Computed values

- CoFeS3 (#36): DFT-r2SCAN 3d orbital population per Co atom (occupied states) 7.8, centre of gravity of the occupied Co 3d states with respect to the Fermi energy -2.23 eV, 3d orbital population per Fe atom (occupied states) 6.8, centre of gravity of the occupied Fe 3d states with respect to the Fermi energy -1.83 eV, 3p orbital population per S atom (occupied states) 4.4, centre of gravity of the occupied S 3p states with respect to the Fermi energy -5.02 eV
- anti-K2NiF4-type K4OBr2: r2SCAN+rVV10 3p orbital population per K atom (occupied states) 6.0, VBM-referenced center of mass of the occupied K 3p partial DOS -14.21 eV, 2p orbital population per O atom (occupied states) 5.4, VBM-referenced center of mass of the occupied O 2p partial DOS -0.54 eV, 4p orbital population per Br atom (occupied states) 5.7, VBM-referenced center of mass of the occupied Br 4p partial DOS -4.00 eV
- SrCaCr(PO4)2 (#2): r2SCAN+U 3d orbital population per Cr atom (occupied states) 4.4, VBM-referenced center of mass of the occupied Cr 3d partial DOS -1.32 eV, 3p orbital population per P atom (occupied states) 1.0, VBM-referenced center of mass of the occupied P 3p partial DOS -6.71 eV, 2p orbital population per O atom (occupied states) 5.1, VBM-referenced center of mass of the occupied O 2p partial DOS -4.43 eV
- Sr2ScNi3As4 (P-4m2): DFT-r2SCAN 4p orbital population per As atom (occupied states) 4.1, centre of gravity of the occupied As 4p states with respect to the Fermi energy -3.45 eV
- ZrTaMnRu (#99): DFT-r2SCAN 4d orbital population per Ru atom (occupied states) 7.3, centre of gravity of the occupied Ru 4d states with respect to the Fermi energy -3.13 eV
- Pd7Ag4Au (#2): DFT-r2SCAN 4d orbital population per Pd atom (occupied states) 9.4, centre of gravity of the occupied Pd 4d states with respect to the Fermi energy -2.00 eV, 4d orbital population per Ag atom (occupied states) 9.8, centre of gravity of the occupied Ag 4d states with respect to the Fermi energy -4.16 eV, 5d orbital population per Au atom (occupied states) 9.7, centre of gravity of the occupied Au 5d states with respect to the Fermi energy -3.93 eV
- Fe2(TeO3)3 (iron(III) tellurite) (#62): r2SCAN+U 2p orbital population per O atom (occupied states) 5.1, VBM-referenced center of mass of the occupied O 2p partial DOS -2.79 eV
- BaIrCu2 (#166): DFT-r2SCAN 5p orbital population per Ba atom (occupied states) 6.0, centre of gravity of the occupied Ba 5p states with respect to the Fermi energy -13.86 eV, 5d orbital population per Ir atom (occupied states) 8.5, centre of gravity of the occupied Ir 5d states with respect to the Fermi energy -2.16 eV, 3d orbital population per Cu atom (occupied states) 9.7, centre of gravity of the occupied Cu 3d states with respect to the Fermi energy -3.13 eV